Simulation summary

formula	space group	case	method	result
Tb2Mg3Ni2	Cmmm, orthorhombic	(101) surface plane, non-spin-polarized	DFT (r2SCAN)	surface formation energy 1.0 J/m²
MgZr3Pd12	P4/mmm, tetragonal	-	DFT (r2SCAN)	ΔEf -0.8 eV/atom
Zn4BeS5	I-4, tetragonal	temperature: 300	DFT (r2SCAN)	c-axis lattice thermal conductivity at 300 K from the Boltzmann transport equation with r2SCAN 17.22 W/(m K)
AgZn3GaS5	P1, triclinic	-	phonons at Γ and the response to a field (r2SCAN+rVV10)	static dielectric constant εs (AMSET input) 8.5; ħω_po 40 meV